DFT results

With DFT (PBE), we obtain for RuMgO₃ in C2/c a closest interatomic contact involving ruthenium of 1.918 Å.